With r2SCAN+rVV10, we obtain for the ligand transfer O* + SF4 → O-SF3* + F*, which hands F to a top Ti atom (originally bonded to 5 O) on bare rutile TiO2(110) (1.15 nm² cell) (remark: sensitive to the slab's thickness) a length of the newly formed F-Ti bond in the product of 1.77 angstrom and a length of the newly formed S-O bond in the product of 1.73 angstrom.